{"compound": "amorphous indium gallium zinc oxide with an atomic ratio of In:Ga:Zn = 2:1:2", "system": "O atom (bonded to 3 In and 1 Zn; 2.90 Å from the defect) at an O vacancy (charge +2; the missing O was bonded to 3 In and 1 Zn; nearest metals In at 2.1 Å, Zn at 2.1 Å, In at 2.3 Å, In at 2.7 Å and In at 3.3 Å)", "method": "LAK on r²SCAN geometries", "remark": "such values missed their lab check; a learned potential made the glass", "¹⁷O NMR quadrupolar coupling parameter C_Q [MHz]": -3.76}